[TASK on r2SCAN geometries] cerium-doped R3m InGaZnO4 with a dopant concentration of 3.1×10²¹ cm⁻³ (25% of the indium sites), crystal with Ga and Zn in separate layers, periodic array of neutral dopants, at the undoped r2SCAN lattice, no spin-orbit coupling (remark: not checked against measurements; one dopant per cell can't show mixed charge states; dopant states pin the Fermi level, so the carrier count is an estimate): free-electron density normalized to the dopant density (n/N_dop) = 0.14
[LAK on r2SCAN geometries] F-43m InAs containing 5.6×10²⁰ cm⁻³ of Sn_In defects (3.12% of In sites), periodic array of neutral dopants, at the undoped r2SCAN+rVV10 lattice, no spin-orbit coupling (remark: not checked against measurements): free-electron density normalized to the dopant density (n/N_dop) = 1
[HSE06 on r2SCAN geometries] SnO2 (P42/mnm) doped on the O site at an atomic ratio F/(F+O) of 2.08% (1.1×10²¹ cm⁻³), periodic array of neutral dopants, at the undoped r2SCAN lattice, no spin-orbit coupling (remark: not checked against measurements): free-electron density normalized to the dopant density (n/N_dop) = 1, calculated energy gap of the pure host crystal = 2.828 eV
[LAK on r2SCAN geometries] Ge (Fd-3m) with As on 3.12% of the Ge sites (1.4×10²¹ cm⁻³), periodic array of neutral dopants, at the undoped r2SCAN lattice, no spin-orbit coupling, conduction band edge taken at L (remark: not checked against measurements): free-electron density normalized to the dopant density (n/N_dop) = 1
[r2SCAN] InGaZnO4:Nb (R3m) at a doping concentration of 7.7×10²⁰ cm⁻³ (6.25% of Zn replaced), crystal with Ga and Zn in separate layers, periodic array of neutral dopants, at the undoped r2SCAN lattice, no spin-orbit coupling (remark: not checked against measurements; one dopant per cell can't show mixed charge states; dopant states pin the Fermi level, so the carrier count is an estimate): free-electron density normalized to the dopant density (n/N_dop) = 1.52
[LAK on r2SCAN geometries] 4H-SiC (P63mc) doped with phosphorus to 1.0×10²¹ cm⁻³ (2.08% of the carbon sites), periodic array of neutral dopants, site beside 4 Si (hexagonal), at the undoped r2SCAN lattice, site symmetry 3m, no spin-orbit coupling (remark: not checked against measurements; another form is close in energy, and other methods may prefer it): free-electron density normalized to the dopant density (n/N_dop) = 1
[HSE06 on r2SCAN+rVV10 geometries] Br-substituted 2H-MoS2 (P63/mmc, 6.25% of the S sublattice, 2.3×10²¹ dopants/cm³), bulk layered crystal, periodic array of neutral dopants, at the undoped r2SCAN+rVV10 lattice, no spin-orbit coupling (remark: not checked against measurements; one dopant per cell can't show mixed charge states): free-electron density normalized to the dopant density (n/N_dop) = 1
[TASK on r2SCAN geometries] InGaZnO4 (R3m) with Sn on 4% of the Ga sites (4.9×10²⁰ cm⁻³), crystal with Ga and Zn in separate layers, periodic array of neutral dopants, at the undoped r2SCAN lattice, no spin-orbit coupling (remark: not checked against measurements): free-electron density normalized to the dopant density (n/N_dop) = 1
[LAK on r2SCAN geometries] In2O3:Si (Ia-3, 6.25% of In sites, [Si] = 1.9×10²¹ cm⁻³), periodic array of neutral dopants, site beside 6 O, at the undoped r2SCAN lattice, site symmetry -3, no spin-orbit coupling (remark: not checked against measurements; another form is close in energy, and other methods may prefer it): free-electron density normalized to the dopant density (n/N_dop) = 1
[LAK on r2SCAN geometries] SnO2 (P42/mnm) with Sb on 4.17% of the Sn sites (1.1×10²¹ cm⁻³), periodic array of neutral dopants, at the undoped r2SCAN lattice, no spin-orbit coupling (remark: not checked against measurements): free-electron density normalized to the dopant density (n/N_dop) = 1
[LAK on r2SCAN geometries] tungsten-doped R3m InGaZnO4 with a dopant concentration of 1.4×10²¹ cm⁻³ (11.1% of the indium sites), crystal with Ga and Zn in separate layers, periodic array of neutral dopants, at the undoped r2SCAN lattice, site symmetry m, no spin-orbit coupling (remark: not checked against measurements; one dopant per cell can't show mixed charge states; dopant states pin the Fermi level, so the carrier count is an estimate): free-electron density normalized to the dopant density (n/N_dop) = 0.35
[TASK on r2SCAN geometries] InGaZnO4:Ta (R3m) at a doping concentration of 7.7×10²⁰ cm⁻³ (6.25% of In replaced), crystal with Ga and Zn in separate layers, periodic array of neutral dopants, at the undoped r2SCAN lattice, no spin-orbit coupling (remark: not checked against measurements): free-electron density normalized to the dopant density (n/N_dop) = 2
[LAK on r2SCAN geometries] cubic SiC (3C, F-43m) with 6.25% of the carbon atoms replaced by arsenic (3.0×10²¹ cm⁻³), periodic array of neutral dopants, at the undoped r2SCAN lattice, no spin-orbit coupling (remark: not checked against measurements): free-electron density normalized to the dopant density (n/N_dop) = 1
[TASK on r2SCAN geometries] cubic SiC (3C, F-43m) doped with 7.6×10²⁰ cm⁻³ Te (1.56% of the Si sites), periodic array of neutral dopants, at the undoped r2SCAN lattice, no spin-orbit coupling (remark: not checked against measurements): free-electron density normalized to the dopant density (n/N_dop) = 2
[TASK on r2SCAN geometries] β-phase Ga2O3 (C2/m) doped on Ga sites to Ce/(Ce + Ga) = 2.5 at.% (9.5×10²⁰ Ce atoms/cm³), periodic array of neutral dopants, site beside 6 O, at the undoped r2SCAN lattice, no spin-orbit coupling (remark: not checked against measurements; one dopant per cell can't show mixed charge states; dopant states pin the Fermi level, so the carrier count is an estimate): free-electron density normalized to the dopant density (n/N_dop) = 0.26
[LAK on r2SCAN geometries] 4H-SiC (P63mc) with P on 0.781% of the Si sites (3.8×10²⁰ cm⁻³), periodic array of neutral dopants, site beside 4 C (quasi-cubic), at the undoped r2SCAN lattice, site symmetry 3m, no spin-orbit coupling (remark: not checked against measurements; another form is close in energy, and other methods may prefer it): free-electron density normalized to the dopant density (n/N_dop) = 1
[HSE06 on r2SCAN geometries] F-43m InAs containing 5.6×10²⁰ cm⁻³ of Ge_In defects (3.12% of In sites), periodic array of neutral dopants, at the undoped r2SCAN+rVV10 lattice, no spin-orbit coupling (remark: not checked against measurements): free-electron density normalized to the dopant density (n/N_dop) = 1, calculated energy gap of the pure host crystal = 0.385 eV
[LAK on r2SCAN geometries] F-43m GaAs containing 6.9×10²⁰ cm⁻³ of Ge_Ga defects (3.12% of Ga sites), periodic array of neutral dopants, at the undoped r2SCAN lattice, no spin-orbit coupling (remark: not checked against measurements; one dopant per cell can't show mixed charge states): free-electron density normalized to the dopant density (n/N_dop) = 1
[r2SCAN] cubic SiC (3C, F-43m) doped with 7.6×10²⁰ cm⁻³ Sb (1.56% of the C sites), periodic array of neutral dopants, at the undoped r2SCAN lattice, no spin-orbit coupling (remark: not checked against measurements): free-electron density normalized to the dopant density (n/N_dop) = 1
[TASK on r2SCAN geometries] InGaZnO4:Ge (R3m) at a doping concentration of 7.7×10²⁰ cm⁻³ (6.25% of Ga replaced), crystal with Ga and Zn in separate layers, periodic array of neutral dopants, at the undoped r2SCAN lattice, no spin-orbit coupling (remark: not checked against measurements): free-electron density normalized to the dopant density (n/N_dop) = 1
[LAK on r2SCAN geometries] Si (Fd-3m) with Te on 3.12% of the Si sites (1.5×10²¹ cm⁻³), periodic array of neutral dopants, at the undoped r2SCAN lattice, no spin-orbit coupling (remark: not checked against measurements): free-electron density normalized to the dopant density (n/N_dop) = 2
[LAK on r2SCAN geometries] InGaZnO4:Ti (R3m) at a doping concentration of 4.9×10²⁰ cm⁻³ (4% of Ga replaced), crystal with Ga and Zn in separate layers, periodic array of neutral dopants, at the undoped r2SCAN lattice, no spin-orbit coupling (remark: not checked against measurements): free-electron density normalized to the dopant density (n/N_dop) = 1
[HSE06 on r2SCAN geometries] F-43m InP containing 7.3×10²⁰ cm⁻³ of Te_P defects (3.7% of P sites), periodic array of neutral dopants, at the undoped r2SCAN+rVV10 lattice, no spin-orbit coupling (remark: not checked against measurements): free-electron density normalized to the dopant density (n/N_dop) = 1, calculated energy gap of the pure host crystal = 1.401 eV
[LAK on r2SCAN geometries] P63mc ZnO containing 2.6×10²¹ cm⁻³ of Nb_Zn substitutional defects (6.25% of Zn sites), periodic array of neutral dopants, at the undoped r2SCAN lattice, no spin-orbit coupling (remark: not checked against measurements; one dopant per cell can't show mixed charge states): free-electron density normalized to the dopant density (n/N_dop) = 1